crystal	symmetry	system	theory	result
vacancy-ordered double perovskite caesium hexachloroplumbate(IV)	-	Ga$_{Pb}$, substitution level 1/4	PBE	a-axis length 10.77 Å; avg. dopant–NN distance (6 neighbors) 2.388 Å; ΔV/V (per-atom volumes) -1.656 %
indium(II) sulfide (InS)	P6$_{3}$/mmc, no. 194	two-dimensional crystal, layer count 3	r²SCAN+D4	ionization potential (IP) 6.2 eV
molybdenum(IV) telluride (MoTe$_{2}$)	-	Bi$_{Mo}$ in a sheet, dopant: Bi, 12.5%	PBEsol	vertical height h between the lowest and highest atoms 4.362 Å; avg. dopant–NN distance (8 neighbors) 3.081 Å; change in the in-plane area per atom 3.185 %
L11 NiCu	R-3m	(10-10) surface, 3.6 Å film	PBEsol	E$_{vac}$ − E$_{F}$ 4.9 eV